Simulation summary

ωB97M-V without VV10//ωB97X-D3(BJ) run on gaseous Zr(vinyl)4, name: tetravinylzirconium (remark: not checked against measurements) finished: electronic contribution to the mean static polarizability = 21.1 Å3
B2GP-PLYP-D3(BJ)//ωB97X-D3(BJ) run on reaction WO₂I₂(g) + e⁻ → WO₂I(g) + I⁻(g) (remark: not checked against measurements) finished: thermodynamic energy threshold E_thr at 0 K = 0.61 eV
DFT-r2SCAN run on MgNi6Si6 (space group P6/mmm), r2SCAN structure finished: product of bulk resistivity and electron mean free path for current along a, with constant mean free path = 23.7 ×10⁻¹⁶ Ω m², (ρ₀λ)_c, constant mean free path = 8.42 ×10⁻¹⁶ Ω m², ρλ (constant λ, from direction-averaged σ) = 14.8 ×10⁻¹⁶ Ω m²
ωB97M-V//PBE0-D3(BJ) run on gas-phase reaction SnH3(nPr) → SnH4 + propene (remark: not checked against measurements) finished: reaction enthalpy at 298 K = 92.6 kJ/mol, Gibbs free energy change of the reaction at 298 K and 1 bar = 51 kJ/mol, Gibbs free energy change of the reaction at 500 K and 1 bar = 22 kJ/mol, Gibbs free energy change of the reaction at 700 K and 1 bar = -7 kJ/mol
PBEsol + Boltzmann transport with a constant mean free path run on GaTa4Se8 (space group F-43m), r2SCAN structure (remark: the same calculation in r2SCAN missed its lab check) finished: Hall carrier concentration n_H at 295 K (from the magnitude of the mean R_H) = 0.556 ×10²² cm⁻³, Hall mobility per nm of mean free path at 295 K = 2.31 cm² V⁻¹ s⁻¹
harmonic transition-state theory on RPBE//rev-vdW-DF2 run on the reaction Ru(C2H5)Cp(CO)2* → Ru(C2H5)Cp(CO)* + CO* on Ru(0001) precovered with 7.5 H per nm², 1.59 nm² cell (remark: may be too fast, as any rise to the separated fragments isn't counted) finished: log10 k_f(200 °C) in s⁻¹ = 13.0, log10 k_f(300 °C) in s⁻¹ = 13.1, log10 k_f(400 °C) in s⁻¹ = 13.1, log10 of the unblocked reaction probability per gas-surface encounter at 300 °C (no blocking by the layer) = -6.4
PW6B95-D3(BJ)//ωB97X-D3(BJ) run on the gas-phase oxidative addition Pt(CH3)2 + CH3OH → PtH(CH3O)(CH3)2 (remark: the same calculation in ωB97M-V missed its lab check on transition metals' reaction enthalpies) finished: enthalpy of reaction at 298 K = 7.1 kJ/mol
HSE06 ΔSCF on r2SCAN+rVV10 geometries run on amorphous HfO2 with 6.7 OH per nm², As atom (bonded to 3 H, and to Hf of the surface) of intact adsorbed AsH3, coverage 0.84 per nm² (remark: its lab check passed, but had no case like this; one small patch, and a learned potential made the glass; its calibration, in a metal, may not carry over) finished: As 3d5/2 core-level binding energy (CLBE, from the surface's pre-adsorption vacuum level, aligned to one measured peak) = 47.85 eV
ωB97M-V//ωB97X-D3(BJ) run on gaseous Ga(iPr), name: isopropylgallium finished: C 2p character of the orbital vacated on vertical ionization = 39 %, Ga 4p character of the orbital vacated on vertical ionization = 27 %, Ga 4s character of the orbital vacated on vertical ionization = 18 %, H 1s character of the orbital vacated on vertical ionization = 8 %, fraction of the orbital vacated by vertical ionization not spanned by the occupied free-atom shells = 5 %, root-mean-square (RMS) radius of the orbital from which the electron is removed in vertical ionization = 2.0 angstrom
DFT-r2SCAN run on ZnGaInO₄ (space group P2/m, monoclinic), (Va_O + Va_Ga) complex, cation-ordered structure, O site coordinated by 2 Ga + 2 Zn (mean distance 1.99 Å), total magnetic moment 1 μB for q = 0 and 0 μB for q = -1 (remark: such energies were too low in their lab check) finished: vertical optical emission energy, conduction band to defect, charge 0 before capture = 0.81 eV, vertical photoionization energy for electron emission from charge state -1 = 1.69 eV, vertical emission energy for radiative hole capture at charge state -1 = 0.10 eV, vertical photoionization energy for hole emission from charge state 0 = 0.98 eV
transition-state theory on r2SCAN+rVV10 run on amorphous Si₂N₂O surface terminated with 1.7 NH₂, 3.4 OH and 3.4 NH groups per nm², reaction O-H* + PH3 → O-PH2* + H2, surface cell area 1.18 nm², p = 10 Pa (remark: this method missed its lab check on sticking probabilities; its edge-sharing tetrahedra may be unusually reactive; one patch of a glass that a learned potential made; the slab has a lower form; with estimated vibrations) finished: log10 of the net turnover frequency in s⁻¹ at 150 °C, neglecting competing reactions = -27.8, log10 of the net turnover frequency in s⁻¹ at 250 °C, neglecting competing reactions = -22.3, log10 of the net turnover frequency in s⁻¹ at 350 °C, neglecting competing reactions = -18.5, log10 of the net turnover frequency in s⁻¹ at 450 °C, neglecting competing reactions = -15.8
transition-state theory on rev-vdW-DF2//r2SCAN+rVV10 run on methyl-functionalized amorphous SiO₂ (model of SiOCH) with 2.8 Si-CH₃/nm² and 1.4 OH/nm², reaction O-H* + Ru(EtCp)2 → O-Ru(EtCp)* + EtCpH (Ru(EtCp)2 = bis(ethylcyclopentadienyl)ruthenium) at a full inhibitor layer of hexamethyldisilazane (bound by SiMe3(NHSiMe3) + H* → SiC3H9* + SiC3H11N; 0.7 per nm²), surface cell area 1.45 nm², p = 10 Pa (remark: not checked against measurements; one patch of a glass that a learned potential made; the slab may have a lower form; with estimated vibrations) finished: log10 of the net turnover frequency in s⁻¹ at 150 °C, neglecting competing reactions = -25.8, log10 of the net turnover frequency in s⁻¹ at 250 °C, neglecting competing reactions = -20.0, log10 of the net turnover frequency in s⁻¹ at 350 °C, neglecting competing reactions = -16.2